formula  system  functional  remark  thermochemical reaction threshold ΔE(0 K) [eV]
F-loss channel forming AsH⁻ in DEA to gaseous AsHF  -  r2SCAN-D4//ωB97X-D3(BJ)  not checked against measurements  3.18
gas-phase ion-pair formation e⁻ + Si(OMe)3(O2CH) → Si(OMe)2(O2CH)⁺ + OCH3⁻ + e⁻  -  PBE0-D3(BJ)//ωB97X-D3(BJ)  not checked against measurements  9.41
the gas-phase dissociative electron attachment e⁻ + TeO2(OH)2 → TeO(OH)2 + O⁻  -  CCSD(T)//ωB97X-D3(BJ)  not checked against measurements  0.88
the gas-phase dissociative electron attachment e⁻ + GeMe2F → GeMeF⁻ + CH3  -  PBE0-D3(BJ)//ωB97X-D3(BJ)  not checked against measurements  1.01
the gas-phase dissociative electron attachment e⁻ + Mo(O2CH)2 → Mo(O2CH)⁻ + O2CH  -  ωB97M-V//ωB97X-D3(BJ)  not checked against measurements; a ground state's spin is unsure  4.52
gas-phase dissociative electron attachment e⁻ + LaCl2(NMe2) → LaCl(NMe2) + Cl⁻  -  CCSD(T)//ωB97X-D3(BJ)  not checked against measurements  1.78
dissociative (e,2e) reaction of gas-phase SeO3 leading to neutral SeO2 and the O⁺ ion  -  CCSD(T)//ωB97X-D3(BJ)  not checked against measurements  15.56
the gas-phase ion-pair formation e⁻ + Ni(CO)3(NCMe) → Ni(CO)3⁻ + MeCN⁺ + e⁻  NCMe: acetonitrile  r2SCAN-D4//ωB97X-D3(BJ)  not checked against measurements; the double hybrid and the other functionals disagree  11.02
gas-phase dissociative ionization e⁻ + SiCl2(NHMe2) → SiCl2 + HNMe2⁺ + 2 e⁻  -  PBE0-D3(BJ)//ωB97X-D3(BJ)  not checked against measurements  9.29
dissociative (e,2e) reaction of gas-phase SF3Cl leading to neutral SF3 and the Cl⁺ ion  -  B2GP-PLYP-D3(BJ)//ωB97X-D3(BJ)  not checked against measurements  15.13
gas-phase dissociative electron attachment e⁻ + IrCp(CO)(SMe2) → Ir(CO)(SMe2) + Cp⁻  -  ωB97M-V//ωB97X-D3(BJ)  not checked against measurements  1.73
electron-impact ion-pair formation from gas-phase Pt(OAc) giving Pt⁺ + OAc⁻  -  PBE0-D3(BJ)//ωB97X-D3(BJ)  not checked against measurements; includes a large, rough spin-orbit shift  8.81
the gas-phase dissociative ionization e⁻ + As(SH) → As + SH⁺ + 2 e⁻  -  CCSD(T)//ωB97X-D3(BJ)  not checked against measurements  12.68
gas-phase dissociative electron attachment e⁻ + AlCl2(OEt) → AlCl(OEt) + Cl⁻  -  B2GP-PLYP-D3(BJ)//ωB97X-D3(BJ)  not checked against measurements  1.46
gas-phase dissociative ionization e⁻ + Ti(OMe)3(SMe) → Ti(OMe)3⁺ + SMe + 2 e⁻  -  B2GP-PLYP-D3(BJ)//ωB97X-D3(BJ)  not checked against measurements  9.46
gas-phase dissociative ionization e⁻ + FeCpCl(CO) → FeCl(CO) + Cp⁺ + 2 e⁻  -  r2SCAN-D4//ωB97X-D3(BJ)  not checked against measurements; a ground state's spin is unsure  10.85
the gas-phase ion-pair formation e⁻ + ReH2 → ReH⁺ + H⁻ + e⁻  -  CCSD(T)//ωB97X-D3(BJ)  not checked against measurements; a ground state's spin is unsure  9.26
the gas-phase dissociative ionization e⁻ + ZrCl3(NHtBu) → ZrCl2(NHtBu) + Cl⁺ + 2 e⁻  -  PBE0-D3(BJ)//ωB97X-D3(BJ)  not checked against measurements  17.96
formation of the RhCl⁺/F⁻ ion pair in electron collisions with free RhFCl molecules  -  ωB97M-V//ωB97X-D3(BJ)  not checked against measurements  9.61
the gas-phase dissociative ionization e⁻ + ZrF2(OH)2 → ZrF(OH)2⁺ + F + 2 e⁻  -  CCSD(T)//ωB97X-D3(BJ)  not checked against measurements  13.58
gas-phase ion-pair formation e⁻ + Al(nPr)Cl2 → Al(nPr)Cl⁺ + Cl⁻ + e⁻  -  r2SCAN-D4//ωB97X-D3(BJ)  not checked against measurements  8.07
gas-phase dissociative electron attachment e⁻ + InEt2(hmds) → InEt2⁻ + hmds  hmds: bis(trimethylsilyl)amido  B2GP-PLYP-D3(BJ)//ωB97X-D3(BJ)  not checked against measurements  2.56
gas-phase dissociative ionization e⁻ + isoprene → CH3C(CH2)CCH2⁺ + H + 2 e⁻  parent molecule: 2-methyl-1,3-butadiene  B2GP-PLYP-D3(BJ)//ωB97X-D3(BJ)  this method's mean absolute error is over its lab check's limit  11.43
gas-phase DEA channel C2F3Br + e⁻ → CFBr⁻ + CF2  parent molecule: bromotrifluoroethylene  CCSD(T)//ωB97X-D3(BJ)  not checked against measurements  2.24
S-loss channel forming ReS2⁻ in DEA to gaseous ReS3  -  CCSD(T)//ωB97X-D3(BJ)  not checked against measurements; some of this molecule's thresholds have a large triples correction  2.33
gas-phase dissociative electron attachment e⁻ + SiHMe2Cl → SiMe2Cl + H⁻  -  B2GP-PLYP-D3(BJ)//ωB97X-D3(BJ)  not checked against measurements  3.37
the gas-phase dissociative electron attachment e⁻ + InH(OH)2 → InH(OH) + OH⁻  -  B2GP-PLYP-D3(BJ)//ωB97X-D3(BJ)  not checked against measurements  1.99
fragmentation of gaseous Pt(PF3)4 into Pt(PF3)3 and PF3⁻ upon electron capture  -  r2SCAN-D4//ωB97X-D3(BJ)  not checked against measurements  1.58
H-loss channel forming ZrHCl2⁻ in DEA to gaseous ZrH2Cl2  -  r2SCAN-D4//ωB97X-D3(BJ)  not checked against measurements; a ground state's spin is unsure  1.59
gas-phase dissociative ionization e⁻ + MeNHNH2 → NHMe + NH2⁺ + 2 e⁻  parent molecule: methylhydrazine  PBE0-D3(BJ)//ωB97X-D3(BJ)  -  13.72
the gas-phase dissociative ionization e⁻ + WCl5(AsH3) → WCl4(AsH3)⁺ + Cl + 2 e⁻  -  r2SCAN-D4//ωB97X-D3(BJ)  not checked against measurements  10.37
formation of the CHI⁺/I⁻ ion pair in electron collisions with free CHI2 molecules  -  r2SCAN-D4//ωB97X-D3(BJ)  not checked against measurements  8.14